SevenNet-l3i5 (machine-learned potential) run on TaTe₃Se in Ama2, #40 finished: formation energy per atom = -0.36 eV/atom
rMS-RPBEl run on Ca₂Pd₂Zn in Immm, #71 (remark: doubtful: it includes the strain energy of another functional's geometry) finished: formation energy per atom = -0.63 eV/atom
r²SCAN run on Dy2Pt5Si2 in P4/mmm finished: average volume per atom = 17.2 Å³/atom
PBEsol run on V₂WGe₂ in P4/mbm, #127 finished: compression modulus = 204 GPa
PBEsol run on Sc₄AlC₂Pb in P6̄m2, #187 finished: near-Fermi-level density of states (DOS, window half-width ≈ 0.2 eV) = 0.473 states/eV per atom, polycrystalline shear modulus in the Voigt-Reuss-Hill approximation = 62.62 GPa, E_VRH = 153.7 GPa, elastic constant C11 = 194.5 GPa, elastic constant C12 = 59.57 GPa, elastic constant C13 = 38.50 GPa
PBEsol+DMFT run on Au₇AgPdSn₃ in Imm2, #44 finished: maximum long-time d-shell magnetic moment in the paramagnetic phase = 0.012 μB, maximum short-time (τ = 0) d-shell moment = 0.628 μB, ratio of the quasiparticle effective mass to the band mass = 1.002
PBEsol run on UCuSn in P63/mmc, +2% biaxial strain in the (0001) plane finished: lattice parameter a = 4.941 Å, lattice constant c = 5.536 Å, ρ = 11.93 g/cm³, mean nearest-neighbour distance = 2.768 Å, shortest Cu–neighbor distance in the first coordination shell = 2.768 Å, longest Cu bond length in the first coordination shell = 3.171 Å
r²SCAN run on ordered Hf₀.₂₅Zr₀.₇₅CoPtIn in P4̄3m, #215 finished: average volume per atom = 17.0 Å³/atom